Simulation summary

- Pd9Ni2Au [P4/mmm]: DFT-LDA net moment 0.25 μB per atom
- Mn₂YC₂ [I4/mmm, no. 139]: DFT (PBEsol) net moment 0.19 μB per atom
- Pt$_4$Co$_4$Si$_3$Ge [#6]: N12 net moment 0.19 μB per atom
- MnAu3Mg [P21/m], on the lattice of MnAu3Al: HISS net moment 0.90 μB per atom
- Ti$_2$ZrMoSe$_8$ [#10]: mBEEF net moment 0.17 μB per atom
- SnMn4Se2Te3 [I-4m2]: DFT (PBEsol) net moment 1.91 μB per atom
- L12 Ni$_3$In: optB86b-vdW net moment 0.18 μB per atom
- CrCo$_5$ [#65]: DFT (PBEsol) (remark: doubtful) net moment 0.60 μB per atom
- Al₃Co₂Ce [P6/mmm, no. 191]: LDA+SOC net moment 0.01 μB per atom
- MnCu$_5$ [#65]: DFT (PBEsol) net moment 0.64 μB per atom
- Ni$_7$Cu$_3$ [#12]: DFT (r2SCAN) net moment 0.39 μB per atom [experiment: Cu0.3Ni0.7 (alloy): saturation moment per atom = 0.17 μB (150 K, 23.4 nm thick film, at 4.5 kOe, polarized neutron reflectometry)]
- TaNbCo4 [P-3m1], P-3m1 order with 62% unlike pairs: DFT (PBEsol) net moment 0.17 μB per atom